{"formula": "rhombohedral S1 Sc4", "sg": "R3̄m, rhombohedral", "xc": "PBEsol", "density of states within about 0.2 eV of the Fermi level [states/eV per atom]": 1.319, "shear modulus (Hill average) [GPa]": 30.67, "Young's modulus (Hill average) [GPa]": 79.46, "elastic constant C11 [GPa]": 120.1, "elastic constant C12 [GPa]": 42.17, "elastic constant C13 [GPa]": 31.41}
{"formula": "orthorhombic Cs1 F7 In1 Lu1", "sg": "Amm2, orthorhombic", "xc": "SevenNet-0 (machine-learned potential)", "remark": "without LO-TO splitting", "highest zone-center phonon frequency [cm⁻¹]": 480}
{"formula": "monoclinic Cl1 Na1 O2", "sg": "C2/c, monoclinic", "case": "under uniaxial strain of +1% in the [001] direction", "xc": "PBEsol", "volume [Å³ per atom]": 15.1}
{"formula": "Nb6AlBi", "sg": "Pm-3", "xc": "vdW-DF3-opt1", "density of states within about 0.2 eV of the Fermi level [states/eV per atom]": 1.301}
{"formula": "hexagonal iron monoboride", "sg": "P6̄m2, hexagonal", "case": "under biaxial strain of +2.25% in the (112̄0) plane", "xc": "HSE06", "lowest optical phonon at the zone centre (negative if imaginary) [cm⁻¹]": 525.3}
{"formula": "hexagonal Cd5 Zn1", "sg": "P6̄m2, hexagonal", "xc": "PBEsol", "volume [Å³ per atom]": 19.8}
{"formula": "orthorhombic Si2 Ta1 Ti3", "sg": "Cmmm, orthorhombic", "xc": "PBEsol", "bulk modulus [GPa]": 157}
{"formula": "rhombohedral C1 Ge4 Si5", "sg": "R3m, rhombohedral", "case": "under uniaxial strain of -2% in the [0001] direction", "xc": "WC", "density of states within about 0.2 eV of the Fermi level [states/eV per atom]": 0.071}
{"formula": "YTi2N3", "sg": "P-3m1", "case": "on the lattice of YHf2N3", "xc": "PBEsol", "lowest optical phonon at the zone centre (negative if imaginary) [cm⁻¹]": 98.24}
{"formula": "tetragonal Ag1 Ga1 Mg2 S4", "sg": "I4̄2m, tetragonal", "xc": "PBEsol", "bulk modulus [GPa]": 64}
{"formula": "MoPd5", "sg": "Cmmm", "xc": "MACE-MPA-0 (machine-learned potential)", "remark": "without LO-TO splitting", "highest zone-center phonon frequency [cm⁻¹]": 197}
{"formula": "Sn2PtS3Se3", "sg": "Cm", "case": "at 2 GPa", "xc": "HSE06", "calculated band gap [eV]": 1.27}